Simulation summary

Compound & Case & Method & Remark & Result \\
\hline
gas-phase reaction GeMe3(CF3) → GeMe3 + CF3 & - & r2SCAN-D4//PBE0-D3(BJ) & - & bond dissociation enthalpy at 298 K 318.6 kJ/mol \\
gas-phase reaction LaCp2(OiPr) → LaCp2 + OiPr & - & ωB97M(2)//PBE0-D3(BJ) & not checked against measurements & bond dissociation enthalpy at 298 K 477.6 kJ/mol \\
gas-phase reaction SnMe3(acac) → SnMe2(acac) + Me & acac: acetylacetonato & ωB97M-V//PBE0-D3(BJ) & - & bond dissociation enthalpy at 298 K 281.5 kJ/mol; Gibbs energy of reaction at 298 K and 1 bar 234 kJ/mol; Gibbs energy of reaction at 500 K and 1 bar 200 kJ/mol; Gibbs energy of reaction at 700 K and 1 bar 167 kJ/mol \\
the gas-phase reaction GeF4(NH2Me) → GeF4 + MeNH2 & - & CCSD(T)//PBE0-D3(BJ) & not checked against measurements & bond dissociation enthalpy at 298 K 84.6 kJ/mol \\